Calculations on Si(111), each top Si atom capped by one H, after adsorption of 2.6 HCl nm⁻² (1.15 nm² slab cell) with HSE06//r2SCAN+rVV10 (remark: a rebuilt layer, which a real surface needn't reach; r2SCAN+rVV10 missed its lab check on level shifts) yield a shift of the vacuum level from the unmodified surface (against the potential deep in the slab) of 0.42 eV. Calculations on the reconstructed clean β-Si₃N₄(0001) surface after replacement of 5.3 N atoms per nm² with 3 F each (1.50 nm² slab cell) with rev-vdW-DF2//r2SCAN+rVV10 (remark: a rebuilt layer, which a real surface needn't reach) yield a shift of the vacuum level from the unmodified surface (against the potential deep in the slab) of 1.28 eV. Calculations on S-substituted amorphous InGaZnO₄ (0.9 O/nm² replaced, initially bare surface) (1.16 nm² slab cell) with r2SCAN+rVV10 (remark: one patch of a glass that a learned potential made) yield a shift of the vacuum level from the unmodified surface (against the potential deep in the slab) of 0.09 eV. Calculations on HCl-covered hydroxylated α-Al₂O₃(0001) (bridging OH 15.3 nm⁻², HCl 5.8 nm⁻²) (1.37 nm² slab cell) with rev-vdW-DF2//r2SCAN+rVV10 yield a shift of the vacuum level from the unmodified surface (against the potential deep in the slab) of 3.19 eV. Calculations on restructured amorphous SiO₂ bearing OH groups, of which 2.8 per nm² have been replaced with chlorine (1.45 nm² slab cell) with r2SCAN+rVV10 (remark: a rebuilt layer, which a real surface needn't reach; one patch of a glass that a learned potential made) yield a shift of the vacuum level from the unmodified surface (against the potential deep in the slab) of 0.77 eV. Calculations on AlN(0001) having three Al–NH₂ and one Al–NH₃ per four top-layer Al atoms, with 6.0 Al–NH₂ per nm² then converted to Al–Cl (1.00 nm² slab cell) with HSE06//r2SCAN+rVV10 (remark: a rebuilt layer, which a real surface needn't reach; the polar slab has an unscreened field) yield a shift of the vacuum level from the unmodified surface (against the potential deep in the slab) of 2.20 eV. Calculations on a rearranged form of bare β-Ga2O3(010), after replacing 7.3 O per nm² by 2 F each (1.37 nm² cell) with RPBE//r2SCAN+rVV10 (remark: a rebuilt layer, which a real surface needn't reach) yield a shift of the vacuum level from the unmodified surface (against the potential deep in the slab) of 0.40 eV. Calculations on hydroxylated monoclinic HfO2(001), with 7.6 bridging OH per nm², after adsorbing 7.6 HF per nm² (1.05 nm² cell) with RPBE//r2SCAN+rVV10 (remark: a rebuilt layer, which a real surface needn't reach) yield a shift of the vacuum level from the unmodified surface (against the potential deep in the slab) of -0.26 eV. Calculations on initially adsorbate-free anatase TiO₂(101) with 2.6 × 10¹⁴ O atoms/cm² replaced, 2 Br for each O (1.16 nm² slab cell) with rev-vdW-DF2//r2SCAN+rVV10 yield a shift of the vacuum level from the unmodified surface (against the potential deep in the slab) of 0.69 eV. Calculations on a rearranged form of hydroxylated hexagonal La2O3(0001), with OH, after replacing 5.0 OH per nm² by Br (1.20 nm² cell) with RPBE//r2SCAN+rVV10 (remark: a rebuilt layer, which a real surface needn't reach) yield a shift of the vacuum level from the unmodified surface (against the potential deep in the slab) of 2.59 eV. With RPBE//r2SCAN+rVV10, we obtain for initially bare wurtzite ZnO(10-10), after replacing 3.0 O per nm² by S (1.34 nm² cell) a shift of the vacuum level from the unmodified surface (against the potential deep in the slab) of 0.41 eV. Calculations on Si₀.₅Ge₀.₅(100)-(2×1), initially with one H on each dimer atom, in which 4.9 H per nm² have been swapped for F (1.23 nm² slab cell) with RPBE//r2SCAN+rVV10 (remark: a rebuilt layer, which a real surface needn't reach; one random arrangement of the alloy; r2SCAN+rVV10 missed its lab check on level shifts) yield a shift of the vacuum level from the unmodified surface (against the potential deep in the slab) of 0.78 eV.